Computed values

compound & symmetry & functional & result \\
\hline
barium gold fluoride BaAu$_2$F$_8$ & I422, #97 & r²SCAN & electrons per atom (filled shells, Ba 5p) 6.0; band centre from the valence band top (filled shells, Ba 5p) -9.54 eV; electrons per atom (filled shells, Au 5d) 8.6; band centre from the valence band top (filled shells, Au 5d) -2.64 eV; electrons per atom (filled shells, F 2p) 5.6; band centre from the valence band top (filled shells, F 2p) -2.71 eV \\
NbRuPd & C2/m & r²SCAN & electrons per atom (filled shells, Nb 4d) 4.0; band centre from the Fermi level (filled shells, Nb 4d) -2.85 eV; electrons per atom (filled shells, Ru 4d) 7.3; band centre from the Fermi level (filled shells, Ru 4d) -2.51 eV; electrons per atom (filled shells, Pd 4d) 9.2; band centre from the Fermi level (filled shells, Pd 4d) -3.57 eV \\